Calculations on the ordered Sn₀.₅Si₀.₅O₂(110) surface (space group C222₁) (film thickness 5.3 Å) with DFT-PBE yield a surface energy per unit area of 0.4 J m-2.
With EAM (force field), we obtain for the TaW₂(100) surface (space group Fmmm) (film thickness 6.4 Å) a surface energy per unit area of 2.8 J m-2.
With PW91, we obtain for the GaAlNAs(112̄0) surface (space group R3m) (film thickness 7.1 Å) (remark: doubtful: it includes the strain energy of another functional's geometry) a surface energy per unit area of 0.1 J m-2.
With SevenNet-l3i5 (machine-learned potential), we obtain for the ordered Ta₀.₅Nb₀.₅C(010) surface (space group C2/m) (film thickness 4.7 Å) a surface energy per unit area of 2.9 J m-2.
Calculations on the ordered Cd₀.₅Zn₀.₅Se(112̄0) surface (space group P3m1) (film thickness 4.1 Å) with PET-MAD-S 1.6 (machine-learned potential) yield a surface energy per unit area of 0.3 J m-2.
Calculations on the Hf₂Ti₂CN(010) surface (space group Cmmm) (film thickness 11.4 Å) with DFT-PBE yield a surface energy per unit area of 2.4 J m-2.
Calculations on the Ta₅NbN₆(101̄0) surface (space group P6̄2m) (film thickness 9.0 Å) with DFT-PBEsol yield a surface energy per unit area of 3.6 J m-2.
With DFT-PBEsol, we obtain for the HfTiN(010) surface (space group Cmmm) (film thickness 3.8 Å) (remark: doubtful: it includes the strain energy of another functional's geometry) a surface energy per unit area of 2.9 J m-2.
Calculations on the PtBi₂(100) surface (space group I4/mmm) (film thickness 10.2 Å) with MACE-MPA-0 (machine-learned potential) yield a surface energy per unit area of 0.4 J m-2.
Calculations on the YScN₂(110) surface (space group P4/mmm) (film thickness 7.0 Å) with DFT-PBE (remark: doubtful: it includes the strain energy of another functional's geometry) yield a surface energy per unit area of 0.9 J m-2.
As measured, Ag (Fm-3m) has a mean surface energy of 1.14 J/m² (crystal-vapour). Calculations on the fcc Ag(001) surface (film thickness 12.4 Å) with RPBE+D3 (remark: doubtful: it includes the strain energy of another functional's geometry) yield a surface energy per unit area of 1.3 J m-2.
With DFT-PBE, we obtain for the (11-20) surface of HfTaC2 (space group R-3m) (6.3 Å film) (remark: doubtful: it includes the strain energy of another functional's geometry) a surface energy per unit area of 3.6 J m-2.